Calculated properties

monoclinic ZrO$_{2}$, defect pair of magnesium replacing zirconium and chlorine replacing oxygen, charge -2, spin 1/2, on the O site with 3 Zr at a mean 2.09 Å, about C1 symmetry, nucleus: Zr with 7 O at 2.03 to 2.28 Å, 3.98 Å from the atom with the most spin
functional: r²SCAN on HSE06 geometries
net spin on the atom (in its Voronoi cell): 0.029 electrons

β-Si$_{3}$N$_{4}$(0001) with 6.0 × 10¹⁴ F/cm² and 6.0 × 10¹⁴ NH/cm², etch step (*N)SiF3 + H(g) → *N• + SiHF3(g) (H• breaking the last Si-N back bond, from the Si side; once the site has reacted with 2 HF), 1.50 nm² surface cell
functional: HSE06-D3(BJ)//r²SCAN+rVV10 with a CCSD(T) cluster correction
remark: this method missed its lab check on barriers; a lower path may exist; semilocal DFT tends to lower or remove radicals' barriers
activation barrier (from the adsorbed state): 1.17 eV
transition-state energy (relative to the separated reactants): 1.15 eV
reverse barrier (from the adsorbed products): 0.58 eV
overall barrier (largest rise from any state to a later one, desorption included): 1.17 eV

amorphous indium zinc oxide with an atomic In:Zn ratio of 2:1, In atom (neighbours O at 2.11, 2.13, 2.14, 2.14 and 2.18 Å; nearest metal Zn at 3.14 Å; 4.79 Å from the defect) at an O vacancy holding one H (charge 0; as H on metal; the missing O was bonded to 2 In and 1 Zn; nearest metals In at 2.1 Å, In at 2.2 Å, Zn at 2.8 Å, In at 3.5 Å and Zn at 3.7 Å)
functional: HSE06 on r²SCAN geometries
remark: not checked against measurements; a learned potential made the glass; it may ionize in a larger cell; this method's Ga and In couplings were 30 to 70% too small in two measured radicals; the isotropic part lacks core polarization; this form is never the stable one in HSE06
isotropic ¹¹⁵In hyperfine coupling: 84.6 MHz
principal ¹¹⁵In hyperfine value (smallest in size): 83.7 MHz
principal ¹¹⁵In hyperfine value (middle in size): 84.1 MHz
principal ¹¹⁵In hyperfine value (largest in size): 85.8 MHz

reaction RuF5* + Si* → RuF4* + SiF* on Ru/Si-terminated CsCl-type RuSi(110) precovered with 14.4 Si per nm², surface cell area 0.97 nm²
functional: harmonic transition-state theory on rev-vdW-DF2
remark: this method missed its lab check on clean surfaces' barriers; an adsorbed state may be short-lived; it may split as it lands; the surface itself rearranges; the barrier may be far too high, as the path may not begin at the reactant's lowest pose; the path may rise further; only an estimate, as no saddle converged; may be too fast, as any rise to the separated fragments isn't counted
log10 of the forward rate constant in s⁻¹ (200 °C, per site at unit coverages): -1.6
log10 of the forward rate constant in s⁻¹ (300 °C, per site at unit coverages): 1.0
log10 of the forward rate constant in s⁻¹ (400 °C, per site at unit coverages): 2.9

bixbyite In$_{2}$O$_{3}$, fluorine interstitial defect
functional: DD-RSH-CAM
remark: the guest may have taken a host atom's site
distance from the F atom to its nearest neighbour, In (charge +1): 2.23 Å

reaction Ti(N(CH3)2)3(Cp)* → Ti(cyclo[CCHCHCHCH])(N(CH3)2)3* + H* on Si/Ti-terminated C54-TiSi2(131) (axes a < b < c)
functional: RPBE//rev-vdW-DF2
remark: this method puts whole depositions too far uphill; an adsorbate's ring lies on the surface, and has nearly left its metal
reaction energy (each species adsorbed separately): -0.16 eV

Mg_2 cluster on TiN(111) with NH at 100% of the next-layer N sites, lowest-energy geometry found, no chemical reaction with the support
functional: r²SCAN+rVV10
remark: this method missed its lab check; an idealized termination
binding energy per atom against isolated adatoms (positive if bound): 0.04 eV
energy to detach one atom as an isolated adatom: 0.08 eV
energy per atom relative to the bulk metal: 0.11 eV
binding energy per atom against free atoms (positive if bound): 1.71 eV

rhombohedral Sb$_{2}$Te$_{3}$ [R-3m], iridium replacing antimony, using elemental reference phases for the atomic chemical potentials
functional: r²SCAN+rVV10 with HSE06 band edges
remark: an unsure finite-size correction; not checked against measurements
formation energy with Fermi level in mid gap: 0.22 eV
most stable charge with Fermi level in mid gap: 0.00 e

BeTe [F-43m], in tension along [110], other stresses relaxed
functional: r2SCAN meta-GGA
transverse strain (along [001], at 15% tensile strain): -6.1 %
transverse strain (along [001], at 17.5% tensile strain): -7.2 %
transverse strain (along [001], at 20% tensile strain): -8.3 %
transverse strain (along [001], at 22.5% tensile strain): -9.3 %
transverse strain (along [001], at 25% tensile strain): -10.4 %
transverse strain (along [001], at 27.5% tensile strain): -11.4 %

MoN [Pnma], one S atom captured by the Mo monovacancy, S surrounded by 5 Mo and 4 N, with matrix N pushed off the regular sites
functional: r2SCAN meta-GGA
vibrational energy ħω of S in the fixed host (lowest of three modes): 37 meV
vibrational energy ħω of S in the fixed host (middle of three modes): 51 meV
vibrational energy ħω of S in the fixed host (highest of three modes): 60 meV

aminated m-HfO$_{2}$(001) bearing 3.8 μ-NH$_{2}$ and 3.8 μ-OH per nm², recoil ejection of Hf(NH2) from the surface, 14.65 eV recoil along the outward surface normal applied to Hf(NH$_{2}$) as a unit, bridging ligands included, 5 Hf-O and 1 N-Hf surface bonds, Hf 2.15 Å beneath the topmost atom, 1.06 nm² supercell, T = 0 K, single MD trajectory, fragment taken as the kicked atoms with any ligands carried along, less any that detached
functional: r²SCAN molecular dynamics
remark: may be off, as the trajectory didn't conserve energy well
magnetic moment within the departing fragment's atomic spheres (at 14.8 fs): 0.00 μB
magnetic moment within the departing fragment's atomic spheres (at 29.8 fs): 0.00 μB
magnetic moment within the departing fragment's atomic spheres (at 46.3 fs): 0.00 μB
magnetic moment within the departing fragment's atomic spheres (at 65.8 fs): 0.00 μB
magnetic moment within the departing fragment's atomic spheres (at 92.8 fs): 0.00 μB
magnetic moment within the departing fragment's atomic spheres (at 128.8 fs): 0.00 μB

polar orthorhombic (Pca21) HfO2 with Er on 6.25% of the cation sites and compensating vacancies on 1.56% of the O sites, (111) film at +2% biaxial strain, one quasi-random Hf30Er2O63 cell, uniform polarization reversal with oxygen crossing the cation planes, through Pbcm
functional: DFT-LDA
remark: the same calculation in r2SCAN+rVV10 missed its lab check; real films switch at far lower fields
intrinsic coercive field from the path's steepest slope (forward): 21.7 MV/cm
intrinsic coercive field from the path's steepest slope (backward): 20.3 MV/cm